r2SCAN meta-GGA gives neutral Sn on the Mn site (site 1 of 2) in SnMn2MgO6 (R3, no. 146) (40-atom cell, from the pure elements) a formation energy E_f of 1.02 eV.

AM05 predicts that a neutral Bi vacancy (site 1 of 2) in CsRbCa2Bi2 (P4mm) (24-atom cell, from the pure elements) (remark: doubtful: it includes the strain energy of another functional's geometry) has a formation energy E_f of 3.18 eV.

r2SCAN meta-GGA gives neutral W on the Ta site (site 3 of 3) in Al2WTa5C4 (P-3m1, no. 164) (48-atom cell, from the pure elements) a formation energy E_f of 2.00 eV.

DFT (PBEsol) gives the neutral S vacancy (next to 3 In and 1 Sn) in AuIn3Sn2S8 (R3m, no. 160) (28-atom cell, from the pure elements) a formation energy E_f of 1.21 eV.

PET-OMat-S (machine-learned potential) predicts that neutral Pt on the Al site in AlCu3Pt (R3m, no. 160) (35-atom cell, from the pure elements) has a formation energy E_f of -1.43 eV.

OFR2 gives neutral Se on the Ta site in TaHf2S4Se2 (P3m1, no. 156) (36-atom cell, from the pure elements) (remark: doubtful: it includes the strain energy of another functional's geometry) a formation energy E_f of 3.26 eV.

DFT (PBEsol) gives a neutral Ca-on-Zn antisite (5-fold site) in Ca2Au4Zn3Sn (P-4m2) (30-atom cell, from the pure elements) a formation energy E_f of 0.62 eV.

DFT (PBEsol) predicts that neutral Ir on the Rh site in Rh3Ir3Ti2 (P-6m2, no. 187) (24-atom cell, from the pure elements) has a formation energy E_f of -0.07 eV.